DFT (r2SCAN) run on famatinite-type Cu3AsSe4 finished: density of states within about 0.4 eV of the Fermi level = 0.350 states/eV per atom
DFT-PBEsol run on CoNiSi2 (Pmc21), neutral Si vacancy (next to 2 Co, 4 Ni and 2 Si), 32-atom cell finished: mean outward shift of the defect site's first shell of neighbours = -0.007 Å, largest shift of a host atom = 0.142 Å
PBE+D3(BJ) run on antifluorite Mg2Sn (Fm-3m), (110) surface, 7.1 Å film finished: work function = 4.10 eV
DFT (r2SCAN) run on trigonal TiMo2SiC4 (P3m1, no. 156), neutral C vacancy (site 6 of 8), 48-atom cell finished: mean outward shift of the defect site's first shell of neighbours = 0.074 Å, largest shift of a host atom = 0.504 Å
DFT (r2SCAN) run on tetragonal Al5P3Sb2 (I-4m2, no. 119), (1 0 0)-oriented surface, 8.1 Å film (remark: doubtful: it includes the strain energy of another functional's geometry) finished: surface energy = 0.77 J/m2
rev-vdW-DF2 run on 1T-CrTe2 finished: volume = 25.2 Å³/atom
r2SCAN+D3(BJ) run on nantokite (CuCl), (1 1 0)-oriented surface, 9.4 Å film (remark: doubtful: it includes the strain energy of another functional's geometry) finished: surface energy = 0.20 J/m2
DFT-PBEsol run on trigonal Ga2NAs (P3m1, no. 156), (11-20)-oriented surface, 5.4 Å film finished: mean distance to the nearest neighbour = 2.034 Å, distance between the film's outermost nuclei = 4.519 Å, shortest distance between two atoms = 1.864 Å
MACE-MPA-0 (machine-learned potential) run on hexagonal silver gold indium oxide AgAuIn2O4 (P-6m2, no. 187) finished: elastic constant C44 = 19.56 GPa
DFT-PBE run on cubic gadolinium nitride GdN (Fm-3m, no. 225), (0 0 1)-oriented surface, 15.0 Å film finished: density of states within about 0.2 eV of the Fermi level = 0.016 states/eV per atom, largest spin moment on one atom = 6.804 μB
SevenNet-0 (machine-learned potential) run on orthorhombic magnesium cadmium hydride Mg3CdH8 (Cmmm, no. 65) finished: shear modulus (Hill average) = 17.50 GPa, Young's modulus (Hill average) = 46.26 GPa, highest zone-centre vibration of the computed cell = 1453 cm⁻¹, Poisson's ratio (Hill average) = 0.322, longitudinal speed of sound in a polycrystal = 5.040 km/s, transverse speed of sound in a polycrystal = 2.584 km/s
r2SCAN+D4 run on wurtzite CdTe (P63mc, no. 186) (remark: doubtful: it includes the strain energy of another functional's geometry) finished: energy of formation = -0.54 eV/atom; vs measured: CdTe (F-43m): formation enthalpy = -24 kcal/mol (300 K)
PET-MAD-S 1.6 (machine-learned potential) run on TiRh (P-6m2), (11-20) surface, 5.7 Å film finished: surface energy = 2.18 J/m2
HSE06@PBE run on Si2CO2 (I-4m2), sheet, 3 layers finished: calculated band gap = 3.95 eV
DFT (r2SCAN) run on monoclinic indium gallium aluminum antimonide InGa2AlSb4 (Cm, no. 8) finished: mean distance from Sb to its 4 nearest neighbours = 2.708 Å
DFT-PBE run on trigonal niobium molybdenum nitride NbMoN2 (P3m1, no. 156) finished: lattice constant a = 2.901 Å, lattice constant c = 11.52 Å, density = 8.576 g/cm³, mean distance to the nearest neighbour = 2.186 Å, shortest distance between two atoms = 2.152 Å
rev-vdW-DF2 run on rhombohedral CdPSe3 (R-3, no. 148) finished: mean electron mass = 0.17 m_e
revTPSS run on tetragonal platinum indium arsenide Pt8In2As (P4/mmm, no. 123), Ag dopant on a Pt site (site 3 of 3), 12.5% Ag finished: density of states within about 0.4 eV of the Fermi level = 0.297 states/eV per atom
WC run on trigonal Ga2NP (P3m1, no. 156), (11-20)-oriented surface, 3.5 Å film finished: electron affinity = 3.19 eV
r2SCAN+rVV10 run on orthorhombic MnFePBr (Pmm2, no. 25), 2D form, 4 layers finished: density of states within about 0.2 eV of the Fermi level = 0.704 states/eV per atom, spin polarisation near the Fermi level = -21.22 %, largest spin moment on one atom = 3.251 μB
DFT-PBEsol run on tetragonal WGeSi (I4mm, no. 107), (1 1 0)-oriented surface, 9.2 Å film finished: work function = 4.48 eV
DFT-PBE run on orthorhombic Ti3CN2 (Immm, no. 71), (0 0 1)-oriented surface, 4.5 Å film finished: work function = 3.12 eV
DFT-PBE run on monoclinic Pt-Ni-Cd compound Pt2NiCd (C2/m, no. 12), (0 1 0)-oriented surface, 6.9 Å film finished: surface energy = 1.57 J/m2
DFT-PBEsol run on tin oxide SnO, Sb dopant on a Sn site in a sheet, 12.5% Sb finished: height between the outermost atoms = 2.435 Å, mean distance from the doped site to its 4 nearest neighbours = 2.100 Å, change in area per atom = -0.650 %
HSE06@PBE run on orthorhombic GeSi3 (Pmn21, no. 31), (1 1 0)-oriented surface, 10.4 Å film, hydrogen-capped finished: ionization energy = 5.28 eV
SevenNet-l3i5 (machine-learned potential) run on orthorhombic Ti-Ru-Ir-Al compound TiRuIrAl (Cmm2, no. 35), neutral antisite Ir on the Ti sublattice, under +3.6% of biaxial strain in the (110) plane, 32-atom cell, from the pure elements finished: defect formation energy = 1.66 eV
PBE+D3(BJ) run on InS (P-6m2) finished: calculated band gap = 0.75 eV; vs measured: InS (orthorhombic, Pnnm): band gap = 1.9 eV
DFT-PBE run on trigonal aluminum gallium nitride AlGaN2 (P3m1, no. 156), (11-20)-oriented surface, 9.4 Å film finished: electron affinity = 3.41 eV
DFT-PBE run on orthorhombic B4AlSb3As2 (Imm2, no. 44) (remark: doubtful) finished: density of states within about 0.4 eV of the Fermi level = 0.072 states/eV per atom
GFN1-xTB (tight binding) run on w-BN, Se dopant on a N site, 1 in 18 finished: calculated widest gap near the Fermi level = 6.304 eV, calculated gap between filled and empty levels = 0.000 eV; vs measured: undoped BN (phase not stated): band gap = 6.4 eV (300 K, indirect)
DFT-PBE run on trigonal Ga2CO (P3m1, no. 156), (11-20)-oriented surface, 8.3 Å film finished: mean distance to the nearest neighbour = 1.945 Å, distance between the film's outermost nuclei = 7.016 Å, shortest distance between two atoms = 1.904 Å
PBE+D3(BJ) run on monoclinic BiSbSeTe2 (C2/m, no. 12), 2D form, 2 layers finished: mean distance to the nearest neighbour = 2.988 Å, height between the outermost atoms = 17.07 Å, mean spacing of the layers = 9.914 Å